With HSE06, we obtain for a neutral Ti vacancy (next to 8 Ti and 4 Zn) in Ti4Zn in I4/mmm (25-atom cell) a mean density of states in a window of roughly ±0.4 eV centred on E<sub>F</sub> of 0.686 states/eV per atom. Calculations on Mg-site Au (13-fold site) in Mg<sub>3</sub>RhAg<sub>2</sub> in P4/mmm, tetragonal (on 1 of 12 sublattice sites) with GGA-PBEsol yield a mean density of states in a window of roughly ±0.4 eV centred on E<sub>F</sub> of 0.327 states/eV per atom. With GGA-PBEsol, we obtain for N-site C in Mn<sub>2</sub>PdN in C2/m, monoclinic (on 1 of 8 sublattice sites) a mean density of states in a window of roughly ±0.4 eV centred on E<sub>F</sub> of 0.709 states/eV per atom, a spin polarization near the Fermi level of -1.18 %, a cell spin magnetic moment of 0.275 μ_B and a max. atomic spin moment m<sub>s</sub> of 2.561 μ_B. Calculations on A15 Mo<sub>3</sub>Pt in Pm-3n, cubic with r²SCAN+SOC yield a mean density of states in a window of roughly ±0.4 eV centred on E<sub>F</sub> of 0.960 states/eV per atom. Calculations on HfNb<sub>2</sub>Fe<sub>9</sub> in R-3m, rhombohedral with optPBE-vdW yield a mean density of states in a window of roughly ±0.4 eV centred on E<sub>F</sub> of 1.252 states/eV per atom, a spin polarization near the Fermi level of -11.43 % and a max. atomic spin moment m<sub>s</sub> of 1.496 μ_B. With HSE06, we obtain for TaRu<sub>2</sub>Pt in P4/mmm, tetragonal a mean density of states in a window of roughly ±0.4 eV centred on E<sub>F</sub> of 0.505 states/eV per atom. With MS2, we obtain for Y substituting for Sc in C15 ScIr2 in Fd-3m (1 in 8) a mean density of states in a window of roughly ±0.4 eV centred on E<sub>F</sub> of 0.786 states/eV per atom. Calculations on a neutral vacant Pd site in Pd<sub>2</sub>AuSi<sub>4</sub> in R-3m, rhombohedral (28 atoms/cell) with vdW-DF2 yield a mean density of states in a window of roughly ±0.4 eV centred on E<sub>F</sub> of 0.327 states/eV per atom. Calculations on Sc<sub>4</sub>Zr<sub>5</sub> in I4/mmm, tetragonal with r²SCAN yield a mean density of states in a window of roughly ±0.4 eV centred on E<sub>F</sub> of 1.335 states/eV per atom. Calculations on IrSn in P-3m1, trigonal with HSE12 yield a mean density of states in a window of roughly ±0.4 eV centred on E<sub>F</sub> of 0.282 states/eV per atom. With rev-vdW-DF2, we obtain for V9Mo2 in C2/m a mean density of states in a window of roughly ±0.4 eV centred on E<sub>F</sub> of 1.351 states/eV per atom. Calculations on Hf3MoC2N2 in C2 with r²SCAN yield a mean density of states in a window of roughly ±0.4 eV centred on E<sub>F</sub> of 0.309 states/eV per atom.